MoF6 on F-terminated monoclinic HfO2(-111), 18.3 F per nm², undissociated, 0.76 molecules/nm² by RPA@PBEsol//r2SCAN+rVV10 (remark: not checked against measurements; the surface is metastable, as it has a lower form; a bond of the surface opens) -> E_ad (negative values indicate attraction to the surface) -0.44 eV
a-InGaZnO4 (cooling rate 270 K/ps), Zn atom (bonded to 4 O at 1.92 to 2.12 Å), pristine, quenched model 5 by LAK on r2SCAN geometries (remark: such values missed their lab check; a learned potential made the glass) -> ⁶⁷Zn quadrupole coupling constant (C_Q) 25.3 MHz
AlMe2Cl adsorbed on amorphous SiO2 with 4.1 OH per nm², undissociated, 0.69 molecules/nm² by r2SCAN+rVV10 (remark: one small patch, and a learned potential made the glass; the surface is metastable, as it has a lower form) -> shortest bond from adsorbate Al to surface O 1.93 angstrom, shortest O-H···Cl hydrogen bond length, from surface H to acceptor Cl 2.20 angstrom, largest change in aluminum-chlorine bond length on adsorption 0.114 angstrom, largest change in aluminum-carbon bond length on adsorption 0.011 angstrom
RhAl (#221), interstitial N (N(i)) diffusion by r2SCAN+rVV10 on rescaled r2SCAN geometries (remark: not checked against measurements) -> classical energy barrier to three-dimensional migration (no ZPE) 0.17 eV, activation energy for three-dimensional migration including r2SCAN zero-point energy 0.16 eV
MoO2Br(ads) → MoOBr(ads) + O(ads) on the Mo(110) surface by r2SCAN+rVV10//rev-vdW-DF2 (remark: the same calculation in rev-vdW-DF2 missed its lab check; the saddle has no imaginary mode on a rigid slab; the saddle is mainly another motion than the bond's breaking) -> energy barrier for the surface reaction from the adsorbed initial state 0.33 eV
polar orthorhombic (Pca21) ZrO2 with Gd on 12.5% of the cation sites and F on 6.25% of the anion sites, stress-free, one quasi-random Zr28Gd4O60F4 cell by GGA-PBEsol -> average low-frequency dielectric constant at constant strain 25.6, κ along the long axis a (static, fixed strain) 22.1, low-frequency dielectric constant along [010], clamped cell 27.2, ε_cc(0) at fixed strain, c being the polar axis 27.4
orthorhombic antipolar polymorph of Hf0.5Zr0.5O2 with Pbca symmetry, coherent with the (111) plane of the polar phase at -3% biaxial strain, in its own most stable orientation, one SQS supercell (Hf16Zr16O64) by r²SCAN (remark: not checked against measurements) -> shortest pseudocubic lattice parameter 4.978 angstrom, intermediate axis length of the pseudocubic unit cell 5.028 angstrom, longest edge of the pseudocubic cell 5.192 angstrom
bare W(110) surface, MoCl5 adsorbed on a full inhibitor layer of aniline (bound by aniline → C6H6N* + ½ H2; 2.0 per nm²), 1.48 nm² supercell, gas pressure 10 Pa by transition-state theory on rev-vdW-DF2//r2SCAN+rVV10 (remark: not checked against measurements; with estimated vibrations) -> log10 of the equilibrium fractional coverage by the intact molecule at 400 °C, ignoring reactions 0.0
gas-phase dissociative electron attachment e⁻ + Mo(iPrCp)2H → Mo(iPrCp)H + iPrCp⁻ by B2GP-PLYP-D3(BJ)//ωB97X-D3(BJ) (remark: not checked against measurements; a ground state's spin is unsure) -> reaction threshold energy from thermochemistry at 0 K 3.53 eV
gaseous MnCl(CO), name: carbonylchloromanganese by B2GP-PLYP-D3(BJ)//ωB97X-D3(BJ) (remark: not checked against measurements; spin-contaminated; the ion may have a lower form) -> adiabatic EA 1.05 eV, negative-ion vertical detachment energy 1.34 eV
gaseous CHClBr2, name: dibromochloromethane by B2GP-PLYP-D3(BJ)//ωB97X-D3(BJ) -> ionisation energy (vertical) 10.46 eV
gaseous SiH2ClBr, name: bromochlorosilane by binary-encounter-Bethe (BEB) theory on Hartree-Fock orbitals with an ωB97M-V threshold (remark: not checked against measurements) -> peak electron-impact total ionization cross section (TICS) 10.7 Å², energy of the electron-impact ionisation cross-section maximum 65 eV